DFT results

We ran LDA on Bi2K2RbCs3 [P3m1] and found that its DOS within ~0.4 eV of EF is 0.872 states/eV per atom.
We ran r2SCAN on InAgAu2 [Pmmn] (remark: doubtful: it includes the strain energy of another functional's geometry) and found that its E_form is -0.15 eV/atom.
When NiAgIn4 [P4/nbm] (1 + 1 superlattice) is calculated with SevenNet-0 (machine-learned potential) (remark: doubtful: it relaxed to a cell whose proportions differ from the given one's by over 8%), the bulk modulus K is 59 GPa.
When Sn2In2SrBaH2 [Pc] ((2,2) superlattice) is calculated with SevenNet-l3i5 (machine-learned potential), the bulk modulus K is 32 GPa.